Computed values

SrHfO3(010) on a Cu(100) substrate; r2SCAN+rVV10 (remark: this method missed its lab check); out-of-plane static dielectric constant of the film: 28.5
FeCo(110) on a ZrAl3(101) substrate; r2SCAN+rVV10; interface separation energy: 3.44 J m-2; shortest interfacial contact distance: 2.32 Å; contact potential difference Φ(FeCo) − Φ(ZrAl3): 0.25 eV
CoV on amorphous ZrO2; DFT (r2SCAN) (remark: a learned potential made the glass; this method failed a lab check: effective work function on HfO₂); EWF: 4.111 eV
Si(110)–NiSi interface, with H segregated at the interface; DFT (r2SCAN); interfacial energy σ: 1.30 J m-2
SrF2(111) on a cubic HfO2(111) substrate; r2SCAN+rVV10; interface separation energy: 0.80 J m-2; shortest interfacial contact distance: 2.07 Å; dipole-induced potential shift at the interface: -1.03 eV
film of crystalline Hf3TaC4 on amorphous ZrO2, interfacial oxygen 4.5 nm⁻²; r2SCAN with HSE06 band edges (remark: a learned potential made the glass; doubtful); p-type barrier height: 4.386 eV
C2/c CaAl4O7(100) on R-3c LaAlO3(10-11); r2SCAN+rVV10 with HSE06 band edges; barrier height for holes going from CaAl4O7 to LaAlO3: 0.29 eV; barrier height for electrons going from LaAlO3 to CaAl4O7: 0.92 eV
Cmcm CaTi2O4(001) on P63mc AlN(10-10); r2SCAN+rVV10; shortest interfacial contact distance: 1.82 Å; dipole-induced potential shift at the interface: -0.59 eV
Hf3Ge2(111) on a TaAs(101) substrate; r2SCAN+rVV10; interface separation energy: 3.53 J m-2; shortest interfacial contact distance: 2.51 Å; contact potential difference Φ(Hf3Ge2) − Φ(TaAs): -0.75 eV
Mg3Sb2(10-11) grown on ScNiBi(100); r2SCAN+rVV10 with HSE06 band edges; barrier height for holes going from Mg3Sb2 to ScNiBi: -0.68 eV; barrier height for electrons going from ScNiBi to Mg3Sb2: -0.37 eV
LiTaO3(11-20) on an AlSb(110) substrate; r2SCAN+rVV10; interface separation energy: 1.19 J m-2; shortest interfacial contact distance: 1.80 Å; dipole-induced potential shift at the interface: -1.34 eV
ZnGa2Se4(100) on a FeS2(100) substrate; r2SCAN+rVV10; interface separation energy: 0.56 J m-2; shortest interfacial contact distance: 2.39 Å; dipole-induced potential shift at the interface: 0.26 eV